First-principles data

## nickel hexathiohypodiphosphate (NiPS₃) [C2/m]
r²SCAN+rVV10 results
bulk modulus: 40 GPa

## Rb₃(B₁₂H₁₂)I [R3̄m]
DFT-r2SCAN results
bulk modulus: 15 GPa

## SrCaAgBi [F4̄3m]
r²SCAN+rVV10 results
bulk modulus: 39 GPa

## Ba₃In₂Sn₄ [C2/m]
DFT-r2SCAN results
bulk modulus: 35 GPa

## Cu₃B₂P₂O₉(HPO₄)(OH)₂ [Cc]
DFT-r2SCAN results
bulk modulus: 104 GPa

## SrIn₂As₂ [P6₃/mmc]
r²SCAN+rVV10 results
bulk modulus: 52 GPa

## ZrNi₂P₂ [P3̄m1]
DFT-r2SCAN results
bulk modulus: 170 GPa

## MgV₂O₂(PO₄)₂ [P1]
r²SCAN+U results
bulk modulus: 109 GPa

## Sc₄Ir₃Zn [I4/mmm]
DFT-r2SCAN results
bulk modulus: 151 GPa

## VPdPt₆ [P4/mmm]
DFT-r2SCAN results
bulk modulus: 252 GPa

## HfCu₆Al₆ [Immm]
DFT-r2SCAN results
bulk modulus: 138 GPa

## ScGa₇ [Fm3̄m]
DFT-r2SCAN results
bulk modulus: 69 GPa

## V3MoMn2 [P4/mmm]
DFT-r2SCAN results
bulk modulus: 125 GPa

## AgBiCoF₆ [P3̄1c]
r²SCAN+U results
bulk modulus: 46 GPa

## TaWCo₆ [P6̄m2]
DFT-r2SCAN results
bulk modulus: 230 GPa

## Ca₂CuP [Amm2]
DFT-r2SCAN results
bulk modulus: 53 GPa

## η-W₆Fe₆C
DFT-r2SCAN results
bulk modulus: 265 GPa

## ordered Y₂BiSb₀.₅As₀.₅ [P2/m]
r²SCAN+rVV10 results
bulk modulus: 67 GPa

## Ti3Rh3Ge2Si [P-62m]
DFT-r2SCAN results
bulk modulus: 196 GPa

## Sr₂Zn₃Ge [Pmm2]
DFT-r2SCAN results
bulk modulus: 45 GPa

## MgPt₅P [P4/mmm]
DFT-r2SCAN results
bulk modulus: 218 GPa

## Ta₃Mo₂Au [P4/mmm]
DFT-r2SCAN results
bulk modulus: 224 GPa

## Ti₈CN₂ [C2/m]
DFT-r2SCAN results
bulk modulus: 167 GPa

## LaMg₁₁Rh [C2/m]
DFT-r2SCAN results
bulk modulus: 46 GPa